Simulation summary

DyFe2Co2B (Cmm2)
functional: PBE
atomic volume: 12.6 Å³/atom

TaW6 (Fmmm, orthorhombic), under biaxial strain of -1% in the (010) plane
functional: GFN1-xTB (tight binding)
atomic volume: 16.8 Å³/atom